Simulation summary

amorphous In-Ga-Zn-O (In:Ga:Zn = 2:2:1), O atom (bonded to 2 In, 1 Ga and 1 Zn; 2.77 Å from the defect) at interstitial H (charge -1; as H on metal; nearest metals In at 1.7 Å, Ga at 2.5 Å, Ga at 2.6 Å, Zn at 3.2 Å and Ga at 3.3 Å) by r²SCAN (remark: such values missed their lab check; a learned potential made the glass; usually not the lowest form at this charge; includes a lasting rearrangement of the glass) → quadrupole coupling C_Q of ¹⁷O 6.28 MHz, field-gradient asymmetry η 0.61
non-crystalline InGaZnO4, O atom (bonded to 2 In and 2 Ga; 2.59 Å from the defect) at an O vacancy holding two H (charge 0; as two H on metals; the missing O was bonded to 3 In and 1 Zn; nearest metals Zn at 1.9 Å, In at 2.2 Å, In at 2.2 Å, In at 2.3 Å and Zn at 3.0 Å) by HSE06 on r2SCAN geometries (remark: such values missed their lab check; a learned potential made the glass; the sign means little, as η is near 1) → quadrupole coupling C_Q of ¹⁷O 2.52 MHz
amorphous In-Zn oxide (In:Zn = 1:3), O atom (bonded to 4 Zn; to 3 Zn without the defect; 3.79 Å from the defect) at interstitial H (charge +1; as a hydroxyl; nearest metals Zn at 2.4 Å, Zn at 2.5 Å, Zn at 2.6 Å, In at 2.7 Å and Zn at 2.8 Å) by r²SCAN (remark: such values missed their lab check; a learned potential made the glass; includes a lasting rearrangement of the glass) → quadrupole coupling C_Q of ¹⁷O 4.34 MHz, field-gradient asymmetry η 0.67
amorphous In-Ga-Zn-O (In:Ga:Zn = 5:1:3), O atom (bonded to 2 In and 2 Zn; 3.04 Å from the defect) at an O vacancy (charge 0; the missing O was bonded to 2 In and 2 Zn; nearest metals Zn at 1.7 Å, Zn at 1.8 Å, In at 2.4 Å, In at 2.7 Å and Zn at 2.7 Å) by r²SCAN (remark: such values missed their lab check; a learned potential made the glass) → quadrupole coupling C_Q of ¹⁷O -1.91 MHz, field-gradient asymmetry η 0.66
amorphous In-Ga-Zn-O (In:Ga:Zn = 1:1:4), O atom (bonded to 1 In and 3 Zn; 3.04 Å from the defect) at an O vacancy (charge 0; the missing O was bonded to 4 Zn; nearest metals Zn at 1.7 Å, Zn at 1.9 Å, Zn at 1.9 Å, Zn at 3.0 Å and In at 3.4 Å) by LAK on r2SCAN geometries (remark: such values missed their lab check; a learned potential made the glass) → quadrupole coupling C_Q of ¹⁷O 3.31 MHz
amorphous In-Ga-Zn oxide (In:Ga:Zn = 3:1:1), O atom (bonded to 3 In and 1 Ga at 2.13 to 2.17 Å), defect-free, quenched sample 1 by r²SCAN (remark: such values missed their lab check; a learned potential made the glass) → quadrupole coupling C_Q of ¹⁷O 1.90 MHz, field-gradient asymmetry η 0.89
amorphous In-Ga-Zn-O (In:Ga:Zn = 2:1:3), O atom (bonded to 2 In and 2 Zn; 3.54 Å from the defect) at interstitial H (charge +1; as a hydroxyl; nearest metals Zn at 2.4 Å, Zn at 2.4 Å, In at 2.7 Å, In at 2.8 Å and In at 2.8 Å) by HSE06 on r2SCAN geometries (remark: such values missed their lab check; a learned potential made the glass) → quadrupole coupling C_Q of ¹⁷O 2.78 MHz
amorphous In-Ga-Zn-O (In:Ga:Zn = 1:3:2), O atom (neighbours Ga at 1.85 Å (which has 4 O), Ga at 1.88 Å (4 O), In at 2.12 Å (5 O); 2.57 Å from the defect) at an O vacancy (charge 0; the missing O was bonded to 1 In, 1 Ga and 1 Zn; nearest metals Zn at 1.5 Å, Ga at 1.6 Å, In at 2.5 Å, Ga at 3.1 Å and Ga at 3.1 Å) by LAK on r2SCAN geometries (remark: such values missed their lab check; a learned potential made the glass) → quadrupole coupling C_Q of ¹⁷O 5.44 MHz, field-gradient asymmetry η 0.57